{"formula": "clean 2×1 Si(001) with all top-layer sites occupied by arsenic", "case": "reaction Al (adatom) + As (top layer) → Al (top layer) + As (adatom) (incorporation of an adatom), 2.36 nm² cell", "xc": "rev-vdW-DF2//r2SCAN+rVV10", "remark": "not checked against measurements", "incorporation energy (negative if favourable) [eV]": 0.16}
{"formula": "monoclinic zirconia", "case": "La substituting for Zr (La_Zr), charge 0, spin 1/2, about C1 symmetry, nucleus: Zr with 7 O at 2.04 to 2.26 Å, 3.18 Å from the atom with the most spin", "xc": "DD-PBE0 on HSE06 geometries", "remark": "a lower, rearranged state exists", "quadrupole coupling eQVzz/h of ⁹¹Zr [MHz]": -21.7, "net spin on the atom (in its Voronoi cell) [electrons]": -0.004}
{"formula": "t-phase Hf0.5Zr0.5O2 (space group P42/nmc) with 12.5 cation% Te", "case": "stress-free, one quasi-random Hf14Zr14Te4O64 cell", "xc": "DFT (LDA)", "remark": "the same calculation in r2SCAN+rVV10 missed its lab check; the tetragonal cell is distorted, and is tetragonal only on average; the cell is held, and may deform if free; functionals disagree widely", "mean static permittivity (at fixed strain)": 38.9, "lowest principal static permittivity (at fixed strain)": 29.1, "middle principal static permittivity (at fixed strain)": 40.8, "highest principal static permittivity (at fixed strain)": 46.9}
{"formula": "MgO (magnesium oxide)", "case": "P substituting for O (P_O), charge 0, spin 1/2, about D3d symmetry, nucleus: Mg with 5 O at 1.95 to 2.18 Å and 1 P at 2.31 Å, 2.31 Å from the atom with the most spin, mean of 6 alike", "xc": "PBEsol on HSE06 geometries", "remark": "the isotropic part lacks core polarization", "isotropic ²⁵Mg hyperfine coupling a [MHz]": -3.68, "axial ²⁵Mg hyperfine coupling b (A∥ = a + 2b) [MHz]": -0.84}